Simulation summary

When the Te_S/V_S complex (vacancy on the opposite side of the layer) in free-standing monolayer 2H-WS₂ is calculated with HSE06 (remark: a lower bound, as the guest's own compounds aren't counted; not checked against measurements), the ΔH_f(q = 0), W-rich, Te referenced to its elemental solid is 1.71 eV and the ΔH_f(q = 0), S-rich, Te referenced to its elemental solid is 4.45 eV. When a vacancy of Mo beside O on Se's site in free-standing monolayer 2H-MoSe2 is calculated with HSE06 (remark: a lower bound, as the guest's own compounds aren't counted; not checked against measurements), the E_form of the neutral defect, Mo-rich, O reference: O₂ gas is 3.96 eV and the E_form of the neutral defect, Se-rich, O reference: O₂ gas is 2.81 eV.